Simulation summary

compound, space group, method, remark, energy of mixing from InSe and InS in the C2/m structure [meV/atom]
ordered InSe0.75S0.25, P1, r²SCAN+D4, doubtful: it includes the strain energy of another functional's geometry, 3.135
ordered InSe0.25S0.75, P1, HSE06+D3, doubtful: it relaxed to a cell whose proportions differ from the given one's by over 8%, 2.605